With r2SCAN meta-GGA, we obtain for rhombohedral KBiSSe (11-20) (space group R3m, #160) (8.3 Å thick) a surface energy per unit area of 0.31 J/m^2. With TM, we obtain for monoclinic FePdSb4 (010) (space group P21/c, #14) (12.7 Å thick) (remark: doubtful: it includes the strain energy of another functional's geometry) a surface energy per unit area of 0.59 J/m^2. Calculations on orthorhombic TaPd2 (010) (space group Immm, #71) (3.8 Å thick) with HSE06 hybrid DFT (remark: doubtful: it includes the strain energy of another functional's geometry) yield a surface energy per unit area of 2.45 J/m^2. Calculations on monoclinic LaAuS2 (010) (space group C2/m, #12) (9.2 Å thick) with DFT (PBEsol) yield a surface energy per unit area of 0.51 J/m^2. Calculations on tetragonal BaAuIn2Si (100) (space group I4mm, #107) (6.9 Å thick) with r2SCAN meta-GGA yield a surface energy per unit area of 0.67 J/m^2. With HISS, we obtain for the (110) surface of Ti2TaBi (space group P4/mmm) (12.3 Å film) (remark: doubtful: it includes the strain energy of another functional's geometry) a surface energy per unit area of 1.36 J/m^2. Calculations on rhombohedral ordered Ga0.5Al0.5Bi (11-20) (space group R3m, #160) (11.2 Å thick) with HSE06 hybrid DFT (remark: doubtful: it includes the strain energy of another functional's geometry) yield a surface energy per unit area of 0.41 J/m^2. With MS-B86bl, we obtain for rhombohedral SrIrZn2 (11-20) (space group R-3m, #166) (6.4 Å thick) (remark: doubtful: it includes the strain energy of another functional's geometry) a surface energy per unit area of 1.09 J/m^2. Calculations on the (10-10) surface of Ca3Mg4 (space group P63/m) (8.1 Å film) with r2SCAN meta-GGA yield a surface energy per unit area of 0.61 J/m^2. Calculations on tetragonal Hf2CN (001) (space group I41/amd, #141) (9.1 Å thick) with PET-OMat-S (machine-learned potential) yield a surface energy per unit area of 1.39 J/m^2. With WC, we obtain for monoclinic Sn5GeSe6 (010) (space group C2/m, #12) (6.2 Å thick) (remark: doubtful: it includes the strain energy of another functional's geometry) a surface energy per unit area of 0.62 J/m^2. With HSE06 hybrid DFT, we obtain for tetragonal Pd3NiCu2 (110) (space group P4/mmm, #123) (8.3 Å thick) (remark: doubtful: it includes the strain energy of another functional's geometry) a surface energy per unit area of 1.13 J/m^2. Calculations on tetragonal Hf4CN3 (110) (space group P4/mmm, #123) (9.1 Å thick) with HSE12s (remark: doubtful: it includes the strain energy of another functional's geometry) yield a surface energy per unit area of 1.66 J/m^2. Calculations on trigonal SrMgZn2Ge2 (11-20) (space group P-3m1, #164) (10.7 Å thick) with DFT-LDA (remark: doubtful: it includes the strain energy of another functional's geometry) yield a surface energy per unit area of 0.95 J/m^2. With DFT (PBEsol), we obtain for trigonal ordered AlP0.25As0.75 (11-20) (space group P3m1, #156) (4.0 Å thick) a surface energy per unit area of 0.68 J/m^2. With r2SCAN meta-GGA, we obtain for tetragonal SrIrCoSi2 (100) (space group I-4m2, #119) (8.0 Å thick) a surface energy per unit area of 1.57 J/m^2.